We ran PBEsol + defect scattering theory on a Co-on-Al substitution in CuAl2 (I4/mcm, No. 140) (remark: not checked against measurements; it's magnetic in only some functionals) and found that its direction-averaged residual resistivity per atomic percent in the dilute limit is 10.8 μΩ cm per at.%.
When adsorbed atomic H on the (111) surface of Cu (Fm-3m) (unreconstructed, with the A step (close-packed, with a square microfacet), on the vicinal (557) surface with terraces 12.4 Å wide, one H per 7.6 Å of step, with H in the terrace's middle, in an hcp hollow, bonded to 3 Cu of the terrace) is calculated with PBEsol, the perpendicular distance d⊥ above the bulk-terminated terrace is 0.95 angstrom and the shortest hydrogen-copper distance is 1.72 angstrom.
We ran r²SCAN-D4//ωB97X-D3(BJ) on gaseous PtO3 (name: platinum trioxide) (remark: not checked against measurements; the double hybrid and the other functionals disagree) and found that its ionisation energy (vertical) is 10.98 eV.
When the reaction Zn* + 2 F* → Zn vacancy + ZnF2(g) at a top Zn atom (originally bonded to 4 F and 1 O) on fluorinated wurtzite ZnO (10-10) surface with an F coverage of 11.9 nm⁻² (1.34 nm² cell) is calculated with HSE06-D3(BJ)//r²SCAN+rVV10 (remark: not checked against measurements; the surface is metastable, as it has a lower form), the etch product desorption energy is 2.60 eV.
We ran HSE06 + transition-state theory with r²SCAN prefactors on interstitial H in amorphous In-Ga-Zn oxide (In:Ga:Zn = 1:1:2) (162-atom sample no. 1) (remark: a learned potential made the glass; the activation energy is too high, to judge by measurements) and found that its log10 D (cm²/s) at 100 °C, q = +1 is -17.9, its log10 D (cm²/s) at 200 °C, q = +1 is -14.4, its log10 D (cm²/s) at 300 °C, q = +1 is -12.1 and its log10 D (cm²/s) at 400 °C, q = +1 is -10.6.
We ran r²SCAN+rVV10 on a single layer of NbOI2-type NbOCl2 (at +2% biaxial strain, uniform polarization reversal at fixed lattice, s is the path length over all atoms) (remark: not checked against measurements) and found that its energy relative to the start at s = 0.06 Å is 5.6 meV per 8-atom cell, its energy relative to the start at s = 0.13 Å is 43.6 meV per 8-atom cell, its energy relative to the start at s = 0.2 Å is 79.4 meV per 8-atom cell, its energy relative to the start at s = 0.3 Å is 35.9 meV per 8-atom cell and its energy relative to the start at s = 0.39 Å is 14.2 meV per 8-atom cell.
When the dissociation of adsorbed CH2CHCCH into adsorbed CHCHCCH and H on Ru(10-11) is calculated with optB88-vdW//rev-vdW-DF2 (remark: not checked against measurements), the reaction energy E_rxn, non-interacting separate adsorbates is -0.35 eV.
We ran r²SCAN+rVV10 on a top Hf atom (originally bonded to 6 F) carrying 1 CH3 (the surface has 1 F fewer) on amorphous HfOF2 (a-HfOF2) (1.39 nm² cell) (remark: one site of one small amorphous model) and found that its Bader charge of the Hf atom is 2.77 e, its Σq_Bader over the ligands is -0.49 e, its outward relaxation of the Hf atom is -0.03 angstrom, its length of the shortest bond between Hf and a surface atom is 2.01 angstrom and its CN of Hf to the surface (remaining bonds, excluding ligands) is 5.
When the gas-phase ion-pair formation e⁻ + Mo(NtBu)2Me → Mo(NtBu)2⁺ + CH3⁻ + e⁻ is calculated with PBE0-D3(BJ)//ωB97X-D3(BJ) (remark: not checked against measurements), the thermodynamic energy threshold E_thr at 0 K is 9.12 eV.
When a H-on-P substitution in zincblende AlP (neutral, H relaxed off the site, like an interstitial beside a vacancy, 1e20 defects/cm³, 300 K, relaxation-time approximation) is calculated with PBEsol (partly with r²SCAN force constants) + T-matrix and Boltzmann transport (remark: the same calculation in r2SCAN missed its lab check), the 50% accumulation frequency of the lattice thermal conductivity is 2.0 THz and the phonon mean free path (MFP) at which cumulative κ reaches 50% of the total is 94 nm.
When gaseous SnCl(OEt) (name: chloro(ethoxo)tin) is calculated with ωB97X-D3(BJ), the zero-point vibrational energy (ZPVE) is 1.949 eV.
When gaseous SnCl2(OH2) (name: aquadichlorotin) is calculated with binary-encounter-Bethe (BEB) theory on Hartree-Fock orbitals with an ωB97M-V threshold (remark: not checked against measurements), the total ionization cross section at an incident electron energy of 10 eV is 0.0512 Å², the total ionization cross section at an incident electron energy of 12 eV is 0.479 Å², the total ionization cross section at an incident electron energy of 15 eV is 2.20 Å², the total ionization cross section at an incident electron energy of 20 eV is 5.16 Å², the total ionization cross section at an incident electron energy of 30 eV is 8.99 Å² and the total ionization cross section at an incident electron energy of 50 eV is 11.9 Å².
We ran PBEsol on Zr-substituted perovskite SrTiO3 (5 Zr on Ti sites per 8 formula units) (one quasi-random cell, stress-free, space group P1, pseudocubic axes a ≤ b ≤ c, single domain at 0 K and fixed strain) (remark: the same calculation in r2SCAN+rVV10 missed its lab check; the cell is polar, so this may be a frozen ferroelectric's response; omits the quantum motion that keeps real SrTiO3 non-polar) and found that its mean static dielectric constant ε0 is 60.8, its total (electronic + ionic) dielectric constant along a is 52.7, its static εr along b is 74.4 and its εc(0) is 55.4.
When one impact of a neutral 25 eV H atom on HfO2(-111) (monoclinic, clean surface) (incident along the normal, aimed at a point 0.1 Å from the highest Hf atom, on a line that passes 1.69 Å from O at the top and 0.10 Å from Hf 0.9 Å below the top, slab at 0 K, depths below the host's highest atom, negative above it) is calculated with r²SCAN molecular dynamics (remark: one trajectory, not a mean), the shortest projectile–atom distance in the 0.1 fs snapshot is 3.28 angstrom, the shortest projectile–atom distance in the 1 fs snapshot is 2.76 angstrom, the shortest projectile–atom distance in the 1.9 fs snapshot is 2.29 angstrom, the shortest projectile–atom distance in the 2.9 fs snapshot is 1.82 angstrom, the shortest projectile–atom distance in the 3.8 fs snapshot is 1.20 angstrom and the shortest projectile–atom distance in the 4.7 fs snapshot is 0.84 angstrom.
When one H2O molecule in Si4O5N2 in non-crystalline form (at one cell's bottleneck, in a ring of 6 Si, 3 N and 3 O atoms, centred 1.77 Å from the nearest atom of the undisturbed glass, closest contact H to N 1.87 Å) is calculated with r²SCAN on r²SCAN+rVV10 geometries (remark: not checked against measurements; a learned potential made the glass; for the intact gas, which may also react with the glass), the permeation barrier (highest point on the lowest-barrier path through the glass, relative to the free gas) is 0.66 eV and the activation energy for diffusion, from the most stable site to the top of the easiest path through the glass is 1.05 eV.
When the reaction Zr* + 4 F* + 2 CH4(g) → Zr vacancy + ZrF2(CH3)2(g) + 2 HF(g) at a top Zr atom (originally bonded to 6 F) on amorphous ZrF4 (a-ZrF4) (1.39 nm² cell) is calculated with rev-vdW-DF2//r²SCAN+rVV10 (remark: r2SCAN+rVV10 missed its lab check on which materials etch; one site of one small amorphous model), the overall reaction energy per atom removed is 7.16 eV.
When the gas-phase dissociative ionization e⁻ + BCl2(NCO) → BCl2⁺ + NCO + 2 e⁻ is calculated with CCSD(T)//ωB97X-D3(BJ) (remark: not checked against measurements), the thermodynamic energy threshold E_thr at 0 K is 13.02 eV.
We ran r²SCAN+rVV10 on t-BaTiO3(001) (space group P4mm) between Ir-terminated IrAl(001) electrodes in short circuit (17 cation planes thick, ending in BaO, CsCl-type IrAl strained to fit the film, abrupt single-domain model, planes counted from the interface that the polarization points away from) (remark: not checked against measurements; the electrode is strained by up to 6.2%) and found that its avg. cation Bader charge, cation plane no. 1 is 1.48 e, its avg. cation Bader charge, cation plane no. 2 is 2.24 e, its avg. cation Bader charge, cation plane no. 3 is 1.57 e, its avg. cation Bader charge, cation plane no. 4 is 2.27 e, its avg. cation Bader charge, cation plane no. 5 is 1.57 e and its avg. cation Bader charge, cation plane no. 6 is 2.28 e.
When tricarbonyl(cycloheptatriene)molybdenum adsorbed on a full inhibitor layer of (dimethylamino)trimethylsilane (bound by SiMe3(NMe2) → SiC5H14N* + ½ H2; 2.0 per nm²) on bare W(110) (1.48 nm² cell, gas at 10 Pa) is calculated with transition-state theory on rev-vdW-DF2//r²SCAN+rVV10 (remark: not checked against measurements; with estimated vibrations), the log10(equilibrium coverage) of the molecularly adsorbed species at 250 °C, as a fraction of sites and with reactions neglected is -9.7.
We ran r²SCAN on an In atom (bonded to 6 O; 3.24 Å from the defect) at interstitial H (charge -1; as a hydroxyl; nearest metals In at 2.7 Å, In at 2.8 Å, In at 2.9 Å, In at 3.0 Å and In at 3.1 Å) in amorphous In2O3 (remark: not checked against measurements; a learned potential made the glass; it may ionize in a larger cell; metals trap two of the electrons, and in HSE06 such forms are almost never as stable as charge +1; without the cell's charged background, about 0.2 eV higher per unit of positive charge; with the core hole its sign may differ) and found that its initial-state indium 1s core-electron binding energy minus its mean value in the film without defects is -0.22 eV and its In 1s BE shift (initial state only, same atom, defective minus pristine) is 0.06 eV.
When an In atom (bonded to 6 O; 2.95 Å from the defect) at interstitial H (charge +1; as a hydroxyl; nearest metals Ga at 2.4 Å, In at 2.6 Å, In at 2.6 Å, In at 2.9 Å and Ga at 3.2 Å) in amorphous mixed oxide of indium, gallium and zinc in the atomic proportions 4:1:1 is calculated with HSE06 on r²SCAN geometries (remark: such values missed their lab check, which had only other elements; a learned potential made the glass; the sign means little, as η is near 1), the ¹¹⁵In NMR quadrupolar coupling parameter C_Q is -131 MHz.
We ran r²SCAN+rVV10 on one NH3 molecule on free-standing monolayer h-BN with a triangular nine-atom hole (six B and three N) whose 9 rim atoms each carry one H and found that its ΔZPVE at the translocation transition state (free gas as reference) is 0.054 eV.
When an In atom (bonded to 5 O; to 6 O without the defect; 2.41 Å from the defect) at an O vacancy (charge 0; the missing O was bonded to 1 In, 1 Ga and 1 Zn; nearest metals Ga at 1.7 Å, Zn at 1.8 Å, In at 2.4 Å, Zn at 3.2 Å and In at 3.4 Å) in am-InGaZnO4 is calculated with HSE06 on r²SCAN geometries (remark: such values missed their lab check, which had only other elements; a learned potential made the glass), the ¹¹⁵In NMR quadrupolar coupling parameter C_Q is -160 MHz.
We ran LAK on r²SCAN geometries on an In atom (bonded to 6 O; 3.75 Å from the defect) at interstitial H (charge +1; as a hydroxyl; nearest metals In at 2.3 Å, Zn at 2.5 Å, In at 2.6 Å, In at 2.6 Å and In at 2.9 Å) in amorphous InZnO_x (In/Zn = 1/1) (remark: such values missed their lab check, which had only other elements; a learned potential made the glass) and found that its ¹¹⁵In NMR quadrupolar coupling parameter C_Q is 124 MHz.